r2SCAN+D4 gives wurtzite cadmium oxide (11$\bar{2}$0) in P6$_{3}$mc (7.3 Å film) (remark: doubtful: it includes the strain energy of another functional's geometry) a specific surface energy of 1.06 J m⁻². Measurements on CdO (Fm-3m) find a mean surface energy of 0.5 J/m² (rough surface enthalpy from heat of dissolution of powder, heat of solution calorimetry).
DFT-PBE gives the (010) surface of HfGeO4 in Cmmm (10.0 Å film) a specific surface energy of 1.19 J m⁻².
DFT-HSE06 predicts that a nanosheet of monoclinic I2 Te2 Th1 in C2/m (2 layers) has an EA of 4.05 eV.
r2SCAN+D3(BJ) predicts that rutile-type silica (100) (12.7 Å film) (remark: doubtful: it includes the strain energy of another functional's geometry) has a specific surface energy of 1.66 J m⁻². As measured, SiO2 (amorphous) has a mean surface energy of 0.259 J/m² (296 K, heat of solution).